DFT results

BEEF-vdW gives Ag1 Mn1 S4 Zr1 (space group Imma, orthorhombic) (remark: not the ground state; doubtful: it includes the strain energy of another functional's geometry) a ΔH$_f$ of -0.93 eV atom⁻¹. HSE gives CaPb2SnTe2S2 (space group P2/m) (remark: doubtful: the cell's symmetry or starting geometry may have kept it from a lower structure) a ΔH$_f$ of -0.75 eV atom⁻¹. AM05 predicts that Zr4SiC2 (space group Cmcm) (remark: doubtful: it includes the strain energy of another functional's geometry) has a ΔH$_f$ of -0.84 eV atom⁻¹. HSE gives Co2 Si3 V1 (space group R3m, rhombohedral) (remark: doubtful: it includes the strain energy of another functional's geometry) a ΔH$_f$ of -0.32 eV atom⁻¹. rMS-RPBEl gives Cd2 Cs1 Rb3 Sn2 (space group Pm, monoclinic) (remark: doubtful: it includes the strain energy of another functional's geometry) a ΔH$_f$ of -0.18 eV atom⁻¹. LDA predicts that Ta2Rh2In (space group I4/mmm) (remark: doubtful: it includes the strain energy of another functional's geometry) has a ΔH$_f$ of -0.40 eV atom⁻¹. r²SCAN predicts that Cd3 S2 Te2 Zn1 (space group P3m1, trigonal) has a ΔH$_f$ of -0.67 eV atom⁻¹. MACE-MPA-0+D3(BJ) (machine-learned potential) predicts that Br1 H1 O1 Sr1 (space group C2/m, monoclinic) has a ΔH$_f$ of -2.28 eV atom⁻¹. vdW-DF-C09 gives S4 Se2 Sn2 Ti1 (space group C2/m, monoclinic) a ΔH$_f$ of -0.76 eV atom⁻¹. r2SCAN+D3(BJ) predicts that S5 Ta1 Te1 Zr2 (space group Cm, monoclinic) has a ΔH$_f$ of -1.49 eV atom⁻¹. HSE gives Ti3MoC3 (space group Cmcm) (remark: doubtful: it includes the strain energy of another functional's geometry) a ΔH$_f$ of -0.80 eV atom⁻¹. MACE-MPA-0 (machine-learned potential) gives Co1 Fe2 Mn3 (space group Cmm2, orthorhombic) a ΔH$_f$ of 0.06 eV atom⁻¹. HSE gives Al1 Nb2 Ni3 (space group P6$_3$/mmc, hexagonal) a ΔH$_f$ of -0.26 eV atom⁻¹. HSE predicts that FeCo7 (space group P-6m2) (remark: doubtful: it includes the strain energy of another functional's geometry) has a ΔH$_f$ of 0.00 eV atom⁻¹. r²SCAN gives La2 Ru1 Si1 (space group R3m, rhombohedral) a ΔH$_f$ of -0.57 eV atom⁻¹. MACE-MPA-0+D3(BJ) (machine-learned potential) predicts that Cd1 Ga1 Ge1 In1 N4 (space group I-4, tetragonal) has a ΔH$_f$ of -0.21 eV atom⁻¹. PET-MAD-S 1.6 (machine-learned potential) predicts that Ac1 Na1 Te2 (space group R-3m, rhombohedral) has a ΔH$_f$ of -1.61 eV atom⁻¹. r²SCAN predicts that Sr4Ca4SiGe3 (space group I4mm) has a ΔH$_f$ of -0.63 eV atom⁻¹. PET-OMat-S (machine-learned potential) gives K2MnI5Cl (space group I4mm) a ΔH$_f$ of -1.04 eV atom⁻¹. r²SCAN predicts that Cd1 In1 P1 Se1 (space group R3m, rhombohedral) has a ΔH$_f$ of -0.55 eV atom⁻¹. HSE gives As1 Bi1 La1 Ni2 (space group P4/nmm, tetragonal) (remark: doubtful: it includes the strain energy of another functional's geometry) a ΔH$_f$ of -0.75 eV atom⁻¹. PET-OMat-S (machine-learned potential) predicts that Co1 Mn4 Ni3 (space group Im-3m, cubic) has a ΔH$_f$ of -0.07 eV atom⁻¹. r²SCAN predicts that O16 Si4 Ti1 Zr3 (space group C2, monoclinic) has a ΔH$_f$ of -3.30 eV atom⁻¹. r2SCAN+SOC gives Pt5Zn (space group P4/mmm) a ΔH$_f$ of -0.19 eV atom⁻¹.